rhombohedral zinc sulfide (ZnS) (R3m), Va$_{S}$ (q = 0) (site 3 of 4), Zn-rich limit, 32-atom supercell | PBEsol | defect formation enthalpy ΔH$_{f}$: 2.07 eV
orthorhombic tantalum titanium zinc silicide (TaTiZnSi) (Fmmm) | MACE-MPA-0 (machine-learned potential) | isotropic shear modulus μ (Hill approximation): 50.45 GPa | polycrystalline Young's modulus (Hill): 137.7 GPa | Γ-point frequency of the computational cell's topmost phonon branch: 316.3 cm-1
monoclinic scandium yttrium nitride (Sc$_{4}$Y$_{3}$N$_{7}$) (C2/m), Ca$_{Sc}$ (site 2 of 2), 8.33% Ca-doped | r2SCAN | a-axis length: 11.01 angstrom | lattice constant b: 3.333 angstrom | unit-cell edge length c: 9.959 angstrom | ⟨d$_{NN}$⟩ (dopant site, 6-fold coordination): 2.437 angstrom | per-atom volume change ΔV/V$_{0}$: 1.232 %
GeSSe, sheet | PBE (remark: doubtful) | CBM depth below vacuum: 5.55 eV
cubic Co-Ir compound Co$_{3}$Ir (Pm$\bar{3}$m) | r2SCAN (remark: doubtful) | volume: 12.1 A^3/atom
t-ZrO$_{2}$ (100), film thickness 10.7 Å | HSE06@PBE | theoretical direct band gap: 5.412 eV [experiment: ZrO2 (tetragonal, P42/nmc): smallest direct gap 5.87 eV (film, nanostructure, 5 nm layers in Al2O3 nanolaminate, Al2O3 absorption subtracted, optical transmission and reflection)]
AlN (F-43m), (110) surface, 15.5 Å film | RPBE | ionisation energy: 5.45 eV [experiment: AlN (P63mc): ionisation energy 9.5 eV (air-exposed epitaxial film, unchanged after sputter and anneal, synchrotron ARUPS)]
BaSrPt2Sb6 (Amm2) | r2SCAN (remark: doubtful) | mean density of states in a window of roughly ±0.2 eV centred on E$_{F}$: 0.528 states/eV per atom
monoclinic Si$_{5}$C$_{3}$Ge$_{2}$ (Cm), Bi$_{Si}$ (site 5 of 5), on 1 of 15 sublattice sites | PBEsol | mean density of states in a window of roughly ±0.4 eV centred on E$_{F}$: 0.152 states/eV per atom
CrCoS$_{2}$Br$_{2}$, two-dimensional crystal | r2SCAN (remark: doubtful: it includes the strain energy of another functional's geometry) | ΔE$_{mix}$ vs. isostructural 2D CrSBr and 2D CoSBr: 30.44 meV per atom
V2O5 (Pmmn), (010) surface, 17.4 Å film | LDA | mean nearest-neighbour (NN) spacing: 1.687 angstrom | distance between the top and bottom atomic planes of the slab: 15.92 angstrom | shortest nearest-neighbor distance: 1.587 angstrom
TiSnS4 (P2/m), Bi substituting for Ti, 1 in 4 | optB88-vdW (remark: doubtful: it includes the strain energy of another functional's geometry) | energy of substitution: 4.11 eV
orthorhombic TiGe$_{3}$O$_{8}$ (Imm2) | r2SCAN+rVV10 (remark: doubtful: it includes the strain energy of another functional's geometry) | mixing energy relative to TiO$_{2}$ and GeO$_{2}$ in the I4/mmm structure: 34.08 meV per atom
orthorhombic Zn$_{3}$S$_{2}$Se (Imm2) | PBEsol | volume: 20.2 A^3/atom
rhombohedral lutetium aluminum oxide (LuAlO$_{3}$) (R3c) | PBE+D3(BJ) (remark: doubtful) | hole eff. mass (directional harmonic avg.): 1.762 m0
L12 NiPt$_{3}$ (Pm$\bar{3}$m) | LAK (remark: not the ground state) | theoretical bandgap energy: 0.00 eV